First-principles data

crystal  case  theory  remark  anharmonic wavenumber (Morse estimate) [cm-1]
β-Si3N4(0001) covered with NH2 (6.0 nm⁻²) and NH (6.0 nm⁻²)  band of the N-H stretch of weakly hydrogen-bonded NH bonded to two Si (2 modes per cell) at the reacting site before the step N-H* + Si(nPr)Cl3 → N-Si(nPr)Cl2* + HCl, 1.5 nm² cell  r2SCAN+rVV10  such values missed their lab check in r2SCAN+rVV10; rough for a hydrogen-bonded group  3222